Simulation summary

According to r²SCAN, YAl2 (P6/mmm, hexagonal) ((0001) biaxial strain, ε = +2%) has an electronic DOS in a window of about ±0.2 eV centered on the Fermi energy of 0.389 states/eV per atom, a Fermi-surface average of v_F of 6.133 10⁵ m/s and an average in-plane stress (σ_xx + σ_yy)/2 (tensile > 0) of 2.858 GPa.
According to HSE06+D3(BJ), Hf2TiS5Se (Cm, monoclinic) (remark: without LO-TO splitting) has a highest optical phonon frequency at Γ of 357 cm⁻¹.
At the LDA level, Heusler HfPd2Sn shows an E_f of -0.7 eV atom⁻¹.
At the PBEsol level, Cs3RbPd2H8 (P-4, tetragonal) shows an aggregate shear-wave velocity V_S of 1.199 km s⁻¹ and a Debye characteristic temperature from elastic data of 141.3 K.
According to PBEsol, WRh2Cu (Pmmm) has an electronic DOS in a window of about ±0.2 eV centered on the Fermi energy of 0.525 states/eV per atom, a Fermi-surface average of v_F of 5.863 10⁵ m/s, a G_VRH of 124.2 GPa, a Hill-averaged Young's modulus of 324.1 GPa, a free-carrier plasma energy averaged over all directions of 6.274 eV and a mean ρ_0 × λ over crystal directions of 8.020 10⁻¹⁶ Ω m².
According to HSE06, Mg5ZnO6 (R32) (-1% biaxial strain in the (0001) plane) has a computed E_g (direct) of 4.576 eV.
According to PBEsol, Ga2AlAsBi2 (P3m1, trigonal) has an electronic DOS in a window of about ±0.2 eV centered on the Fermi energy of 0.104 states/eV per atom, a G_VRH of 23.41 GPa, a Hill-averaged Young's modulus of 60.38 GPa, a C11 of 80.68 GPa, a C12 of 34.05 GPa and a C13 of 27.23 GPa.
According to PBEsol, ZrPdSi (P-6m2, hexagonal) has a mean ρ_0 × λ over crystal directions of 15.08 10⁻¹⁶ Ω m², a basal-plane ρλ of 20.31 10⁻¹⁶ Ω m², an out-of-plane (c-axis) ρλ product of 9.957 10⁻¹⁶ Ω m², a ν_H of 0.298, a polycrystalline longitudinal sound velocity of 5.944 km s⁻¹ and an aggregate shear-wave velocity V_S of 3.186 km s⁻¹.
According to r²SCAN, Al2AuCu9 (P-3m1, trigonal) has a ρ of 9.139 g/cm^3, an average nearest-neighbor distance ⟨d_NN⟩ of 2.565 Å, a unit-cell edge length a of 5.215 Å, a c lattice constant of 6.347 Å, an average distance between Au and its 12 nearest neighbours of 2.625 Å and an average distance between Al and its 12 nearest neighbours of 2.591 Å.
At the PET-MAD-S 1.6+D3(BJ) (machine-learned potential) level, In4AlAsP4 (R3m, rhombohedral) shows an E_f of -0.4 eV atom⁻¹.
According to r²SCAN, PdAuAgIn (I-4m2) has a unit-cell edge length a of 4.225 Å, a c lattice constant of 7.795 Å, a ρ of 12.56 g/cm^3, an average nearest-neighbor distance ⟨d_NN⟩ of 2.874 Å, a distance from gold to the closest atom in its first coordination shell of 2.874 Å and a d_max from Au to its first coordination shell of 2.987 Å.
At the WC level, Cu2GeSTe2 (Imm2) shows an average volume per atom of 24 Å3/atom.
At the PBEsol level, RbAlSe2 (R-3m) shows an E_f of -1.0 eV atom⁻¹.
According to PET-OMAD-S (machine-learned potential), Mo2Ru2CN (Imm2) has an average volume per atom of 12 Å3/atom.
According to PET-OMat-S (machine-learned potential), SrAl2S4 (I422, tetragonal) has a G_VRH of 21.44 GPa, a Hill-averaged Young's modulus of 53.73 GPa, a C11 of 53.48 GPa, a C12 of 23.99 GPa, a C13 of 16.95 GPa and a C33 of 116.1 GPa.
At the r²SCAN level, Mg2CdZn2S5 (I-4m2, tetragonal) ((001) biaxial strain, ε = +1.5%) shows a lowest zone-center optical phonon frequency (negative if imaginary) of 50.51 cm⁻¹, an average electronic part of the relative permittivity of 4.703, an isotropically averaged refractive index n(λ → ∞) of 2.169 and a n_e − n_o of -0.036.
At the OFR2 level, BaPt3P (P4mm) shows a computed band-gap energy of 0.0 eV.
At the r²SCAN level, Mg4S2SeTe (Cm) shows a low-frequency dielectric constant of 7.
At the r²SCAN level, TlK2InCl4 (P2/m) shows a lowest zone-center optical phonon frequency (negative if imaginary) of 26.24 cm⁻¹.
At the MACE-MPA-0 (machine-learned potential) level, BaCa5Sr2Ta4O18 (P-6) shows an incompressibility of 92 GPa.
According to HSE12s, RhCu2 (Fd-3m, cubic) has a computed band-gap energy of 0.0 eV.
At the HSE06+D3(BJ) level, TaW3Se7Te (P3m1, trigonal) shows an average volume per atom of 20 Å3/atom.
According to PBEsol, Mg2LaS3 (P-3m1, trigonal) has a lowest zone-center optical phonon frequency (negative if imaginary) of 108.0 cm⁻¹.
At the PBEsol level, Si7C (Amm2, orthorhombic) (keeping the Ge7C lattice) shows a lowest zone-center optical phonon frequency (negative if imaginary) of 116.9 cm⁻¹.